DFT results

| Crystal | Space group | Case | Functional | Calculated minimum direct energy gap [eV] |
|---|---|---|---|---|
| MgH2OCl2 (100) surface | Pnma | film thickness 13.2 Å | r2SCAN meta-GGA | 5.895 |